DFT results

orthorhombic KO6TaW (#46); DD-r2SCANH with spin-orbit coupling; computed band gap 5.7 eV
monoclinic CrO5V2 (#15); HSE; largest atomic moment 2.41 μB; magnetisation 0.00 T; lead of parallel spins over the best other order -5 meV per magnetic atom
Sc3Te (Cmcm); r2SCAN+rVV10; density 4.63 g/cm³; energy above competing phases 15 meV/atom; cohesive energy 4.47 eV/atom; states at Fermi level 0.73 per eV per atom
SrZrO3 (Pnma), neutral O vacancy; r2SCAN with the RPA's correction; energy of a vacancy of O with the RPA's correction 7.22 eV